Computed values

- cubic SrTiO3 (space group Pm-3m), Sn on Sr's site: DFT (r2SCAN) net atomic charge of Sn from Bader analysis, defect charge state +2 2.47 e, net atomic charge of Sn from Bader analysis, defect charge state 0 1.45 e
- SnF₄ surface with (001) orientation, top Sn atom (originally bonded to 6 F) carrying 3 acac (the surface has 3 F fewer), 1.65 nm² cell: r2SCAN+rVV10 (remark: a state may be metastable; crowded by its periodic images) Bader charge of the Sn atom 2.69 e, total Bader charge on the ligands -1.63 e, outward atomic displacement of Sn 2.21 Å, minimum bond length of the Sn atom to the surface 2.17 Å, number of bonds still linking the Sn atom to the surface 2